Q: What does ωB97M-V/C-PCM//B3LYP-D4 with no outer waters give for the aqueous-phase ligand substitution step [HfF4(OH)2]²⁻ + HF ⇄ [HfF5(OH)]²⁻ + H2O (remark: not checked against measurements, and ωB97M-V/SMD's mean absolute error on binding constants is 8.1 log units)?
A: The decimal logarithm of the equilibrium constant K at 25 °C is 11.9.

Q: What does r2SCAN-D4/SMD//B3LYP-D4 with 12 explicit outer waters give for the aqueous ligand substitution [SbF2(OH)2]⁻ + HF → [SbF3(OH)]⁻ + H2O (remark: not checked against measurements, and ωB97M-V/SMD's mean absolute error on binding constants is 1.8 log units)?
A: The decimal logarithm of the equilibrium constant K at 25 °C is 0.6.

Task: estimate the LC-ωPBE-D3(BJ)/SMD//B3LYP-D4 with no outer waters result for the reaction of [RuF(OH)(H2O)4]²⁺ with HF in water to give [RuF2(H2O)4]²⁺ and H2O (remark: not checked against measurements, and ωB97M-V/SMD's mean absolute error on binding constants is 8.1 log units).
Answer: decimal logarithm of the equilibrium constant K at 25 °C 1.3

Task: estimate the DLPNO-CCSD(T)/CBS//B3LYP-D4 plus ωB97M-V/SMD solvation with no outer waters and a literature proton hydration energy result for the aqueous equilibrium [GeCl(OH)4]⁻ + Cl⁻ + H⁺ ⇌ [GeCl2(OH)3]⁻ + H2O (remark: not checked against measurements, and ωB97M-V/SMD's mean absolute error on binding constants is 8.1 log units).
Answer: decimal logarithm of the equilibrium constant K at 25 °C 8.6